Calculated properties

formula	system	theory	remark	O K-edge absorption cross section at the 1st of 3 peaks [Mb]	O K-edge absorption cross section at the 2nd of 3 peaks [Mb]	O K-edge XANES peak cross-section (peak 3 of 3) [Mb]
a-InGaZnO$_4$ cooled at a rate of 3 × 10¹² K/s	O atom (neighbours Ga at 1.88 Å (which has 4 O), Ga at 1.89 Å (3 O), Ga at 1.92 Å (4 O); 3.01 Å from the defect) at an O vacancy (charge 0; the missing O was bonded to 1 In and 2 Ga; nearest metals Ga at 1.7 Å, In at 1.9 Å, Ga at 2.4 Å, In at 3.3 Å and Ga at 3.4 Å), 1 eV line broadening, absolute energy scale set by the measured peak of ZnO	LAK with a full core hole on r2SCAN geometries	not checked against measurements; a learned potential made the glass	1.06	0.92	0.93